Pt7Ge [#225] was studied in r2SCAN, where its imaginary part of the interband dielectric function at 3 eV equals 15 and its imaginary part of the interband dielectric function at 5 eV equals 6.4.